Calculated properties

[one-shot HSE06 on r2SCAN+rVV10 orbitals and geometries] slab model of the orthorhombic Pca21 Hf0.5Zr0.5O2 (111) surface (free-standing, 8 cation layers), c as the polar axis, Hf layers alternating with Zr layers, 45 Å² surface cell with 1 H⁺ bound to the negative side and 1 OH⁻ to the positive side (remark: not checked against measurements; sensitive to the arrangement of H; the k-mesh can miss a band edge): electron affinity E_vac − EC (bulk EC, surface with positive bound polarization charge) = 2.06 eV, EA (bulk band edge, negative polar face) = 1.27 eV
[r2SCAN+rVV10] unsupported 8-cation-layer HfO2 (101) slab cleaved from the tetragonal P42/nmc phase, indexing cell: 3.6 × 3.6 × 5.2 Å, adsorbates: none (remark: not checked against measurements; the k-mesh can miss a band edge): E_vac − E_CBM(bulk) averaged over both faces = 2.46 eV
[r2SCAN+rVV10] unsupported 6-cation-layer ZrO2 (001) slab cleaved from the tetragonal P42/nmc phase, orientation referred to a 3.6 Å × 3.6 Å × 5.2 Å cell, in-plane strain εxx = εyy = -3%, uncovered faces (remark: not checked against measurements; the k-mesh can miss a band edge): E_vac − E_CBM(bulk) averaged over both faces = 3.35 eV